{"formula": "InGaSSe", "sg": "Pmn2_1", "case": "+1% biaxial strain parallel to (001)", "xc": "DFT-LDA", "remark": "doubtful: it relaxed to a cell whose proportions differ from the given one's by over 8%", "electron effective mass [m0]": 0.21}
{"formula": "Zn4SnGeO8", "sg": "C2/m", "xc": "DFT (PBEsol)", "electron effective mass [m0]": 0.22}